Computed values

[PET-OMat-S (machine-learned potential)] Mg3P2 (space group Ia-3): formation energy = -0.7 eV/atom [expt.: formation enthalpy -464.6 kJ/mol (298 K, relative to white phosphorus)]
[revPBE] (11-20)-oriented hexagonal MoRu surface (space group P-6m2), 6.8 Å film: work function = 4.1 eV